- a-MoO3 surface (4.1 OH nm⁻²) representing the native oxide of molybdenum, reaction O-H* + MoO2Cl2 → O-MoO2Cl* + HCl at a full inhibitor layer of aniline (bound by aniline + OH* → C6H6N* + H2O; 2.7 per nm²), 1.46 nm² cell, gas at 10 Pa: transition-state theory on rev-vdW-DF2//r2SCAN+rVV10 (remark: not checked against measurements; from a constrained structure, not a true saddle; one patch of a glass that a learned potential made; with estimated vibrations) common logarithm of the net per-site reaction rate in s⁻¹ at 250 °C, competition from other reactions ignored -2.9, common logarithm of the net per-site reaction rate in s⁻¹ at 400 °C, competition from other reactions ignored -2.5, common logarithm of the net per-site reaction rate in s⁻¹ at 550 °C, competition from other reactions ignored -2.2
- the gas-phase reaction cyclo[CH2CH2CH2CH2CH2] → cyclo[CH2CH2CH2CHCH] + H2: optB88-vdW//PBE0-D3(BJ) (remark: the same calculation in ωB97M-V missed its lab check on main-group barriers) activation enthalpy at 298 K (one step) 445.0 kJ/mol
- S-covered Ir(111) at a coverage of 7.9 S atoms/nm², starting from the clean surface, 0.76 nm² cell: r2SCAN+rVV10 mean Bader charge before modification of surface Ir bonded to 1 S of the added atoms -0.07 e, mean net atomic charge (Bader) after modification, surface Ir with 1 added S neighbors 0.07 e, pre-modification average Ir–Ir back-bond distance (bonds that remain unbroken) at surface Ir sites that bind 1 added S 2.699 Å, average backbond length to Ir after the modification for surface Ir bound to 1 of the added S (intact backbonds only) 2.702 Å
- InGaZnO4 in the amorphous state, O atom (bonded to 1 In, 1 Ga and 2 Zn; 3.43 Å from the defect) at interstitial H (charge +1; as a hydroxyl; nearest metals Ga at 2.6 Å, In at 2.6 Å, Zn at 2.6 Å, Zn at 2.9 Å and Ga at 3.2 Å): HSE06 on r2SCAN geometries (remark: such values missed their lab check; a learned potential made the glass; includes a lasting rearrangement of the glass) oxygen-17 quadrupolar coupling C_Q 3.37 MHz
- initially clean anatase TiO2(101) after adsorption of 2.6 HBr/nm², 1.16 nm² cell: r2SCAN+rVV10 (remark: from a provisional projection) initial mean ICOHP of intact Ti–O backbonds, surface Ti later bonded to 1 added Br -4.78 eV, ⟨ICOHP⟩ of intact Ti–O backbonds, after modification, surface Ti with 1 added Br -4.01 eV
- an extra Y atom in hydrogenated amorphous silicon nitride (SiN:H) with 20% H, charge 0, mean over cells' lowest sites: r2SCAN (remark: the glass is a bond-switching model; the guest binds to a flaw of the glass in some cells) net atomic charge of Y from Bader analysis 1.99 e, net spin magnetization 1 μ_B
- decomposition of adsorbed SiIOC(CH3)(CHC(CH3)(O)) to adsorbed SiOC(CH3)(CHC(CH3)(O)) and an adsorbed iodine atom on the silicon-terminated (011) surface of PtSi (indexed with b < a < c): RPBE//rev-vdW-DF2 (remark: not checked against measurements) reaction energy E_rxn, non-interacting separate adsorbates -0.08 eV
- bare AlN (10-10) substrate, surface Al atom (bonded to 3 N, and to C of the adsorbate; 0.1 Å above the adsorbate-free surface's top heavy atom; one of 2 alike) beside reacted InMe3 (split into CH3In (on N) and 2 × CH3 (on Al)), coverage 1.08 per nm²: HSE06 ΔSCF on r2SCAN+rVV10 geometries (remark: its lab check passed, but had no case like this; other products may be lower) Al 2p3/2 core-level shift with respect to the substrate line 0.03 eV
- AlMe2Cl adsorbed on fluorinated wurtzite ZnO(10-10), with 11.9 F per nm², coverage 0.75 per nm², intact: r2SCAN+rVV10 (remark: the surface is metastable, as it has a lower form; at best metastable, as a reacted form is lower in r2SCAN+rVV10; a bond of the surface opens) surface deformation energy 1.63 eV, adsorbate deformation energy 0.99 eV, interaction term of the adsorption energy, with adsorbate and surface in their deformed geometries -4.67 eV, nonlocal dispersion component of E_ads -0.40 eV
- intrinsic SF on (111) in random-alloy ZB Ga0.5Al0.5P, without segregation: PBEsol on r2SCAN geometries (remark: the same calculation in r2SCAN missed its lab check) stacking fault energy (SFE) 23.8 mJ/m²
- gaseous HfCpH⁺, doublet, cation of: (cyclopentadienyl)hydridohafnium: ωB97X-D3(BJ) Hirshfeld charge of the hafnium atom 0.92 e, net Hirshfeld charge on the C₅H₅ ligand 0.20 e, Hirshfeld atomic charge of the terminal H on the Hf centre -0.13 e, Hirshfeld ρs(Hf) 0.87, Hirshfeld spin density on the cyclopentadienyl ligand 0.12, unpaired spin population on the terminal H of the central Hf from Hirshfeld analysis 0.01
- gas-phase reaction BCl2(OEt) → BCl2 + OEt: CCSD(T)//PBE0-D3(BJ) (remark: not checked against measurements) bond dissociation enthalpy at 298 K 570.9 kJ/mol
- gas-phase dissociation GaMe(CF3)⁻ → Ga(CF3) + CH3⁻: ωB97M-V//ωB97X-D3(BJ) (remark: not checked against measurements) energy of dissociation at 0 K 3.13 eV
- Au in No. 225, migration of a substitutional Al impurity atom into a neighboring V_Au, 2.92 Å jump with fractional vector 0, 0.5, 0.5: PBEsol (remark: not checked against measurements) activation barrier for the jump 0.45 eV
- TaN in No. 187, (0001) cleavage, WC-type structure, cut between atomic planes 1.44 Å apart, with Ta outermost on one side and N on the other: r2SCAN broken-bond density 40.2 per nm², longitudinal stiffness coefficient C_nnnn along the plane normal n 864 GPa
- a free-standing (010) film of 6 cation layers cut from polar orthorhombic (Pca21) HfO2, polar axis c, with 1 × (O replaced by 2 Cl) on each face per 26 Å² cell: r2SCAN+rVV10 (remark: not checked against measurements) mean cation–Cl bond length for 2-coordinate Cl at the surface 2.60 Å, mean QTAIM charge of surface Cl with 2 nearest-neighbour cations -0.64 e, mean cation–O bond length for 2-coordinate O at the surface 1.91 Å, mean QTAIM charge of surface O with 2 nearest-neighbour cations -1.15 e, mean cation–O bond length for 4-coordinate O at the surface 2.17 Å, mean QTAIM charge of surface O with 4 nearest-neighbour cations -1.35 e
- C2H6* dissociation to 2 CH3* on the Al/Ir termination of IrAl(110): rev-vdW-DF2 r‡(C–C), breaking bond 1.98 Å, ν‡ (magnitude of the imaginary frequency, fixed slab) 678 1/cm, Q_ads^TS (Bader, net) -0.10 e, ZPE correction to the forward barrier -0.07 eV
- reaction Ru(Me-amd)* + H* → Ru* + HMe-amd* on Ru(0001), HMe-amd: N,N'-dimethylacetamidine, Me-amd: N,N'-dimethylacetamidinate: r2SCAN+rVV10//rev-vdW-DF2 (remark: the same calculation in rev-vdW-DF2 missed its lab check; the saddle is only one stage's, and another may be higher; DFT didn't follow the whole path) barrier height from the separately adsorbed reactants 1.44 eV
- Ge in No. 227, periodically ordered alloy containing 1 Sn_Ge per 2 Ge lattice sites, neutral GeSn cell of symmetry F-43m, in shear on (111) along [11-2], other stresses relaxed: r2SCAN relative volume change at 1.4% shear strain 0.0 %, relative volume change at 3.5% shear strain 0.0 %, relative volume change at 7% shear strain 0.0 %, relative volume change at 10.5% shear strain -0.1 %, relative volume change at 14% shear strain -0.2 %, relative volume change at 17.5% shear strain -0.5 %
- AlYO3 in No. 62: r2SCAN+rVV10 with PBEsol's Born charges and ε∞ static dielectric constant κ (at 0 K) 16.7
- gas-phase dissociative ionization e⁻ + Rh(acac)(chd) → Rh(chd)⁺ + acac + 2 e⁻, acac: acetylacetonato, chd: 1,3-cyclohexadiene: r2SCAN-D4//ωB97X-D3(BJ) (remark: not checked against measurements) thermochemical reaction threshold ΔE(0 K) 10.43 eV
- amorphous mixed oxide of indium, gallium and zinc in the atomic proportions 4:2:3, Zn atom (neighbours O at 1.94, 1.96, 1.97 and 1.99 Å; nearest metal In at 3.07 Å; 2.01 Å from the defect) at an O vacancy (charge +2; the missing O was bonded to 1 Ga and 2 Zn; nearest metals Zn at 2.0 Å, Ga at 2.1 Å, Zn at 2.3 Å, In at 3.5 Å and Ga at 3.6 Å): r2SCAN (remark: not checked against measurements; a learned potential made the glass; without the cell's charged background, about 0.2 eV higher per unit of positive charge; with the core hole its sign may differ) initial-state zinc 1s core-electron binding energy minus its mean value in the film without defects 0.18 eV, change in the atom's initial-state Zn 1s binding energy on introducing the defect 1.04 eV
- gas-phase ion-pair formation e⁻ + ZnH(tBu) → ZnH⁻ + tBu⁺ + e⁻: ωB97M-V//ωB97X-D3(BJ) (remark: not checked against measurements; unsure, as CCSD(T) disagrees) thermochemical reaction threshold ΔE(0 K) 8.31 eV
- amorphous mixed oxide of indium, gallium and zinc in the atomic proportions 2:1:3, O atom (bonded to 2 In and 1 Zn; to 2 In and 2 Zn without the defect; 3.52 Å from the defect) at interstitial H (charge +1; as a hydroxyl; nearest metals Zn at 2.3 Å, In at 2.3 Å, Zn at 2.4 Å, Ga at 2.7 Å and Zn at 3.0 Å): HSE06 on r2SCAN geometries (remark: such values missed their lab check; a learned potential made the glass) oxygen-17 quadrupolar coupling C_Q -3.36 MHz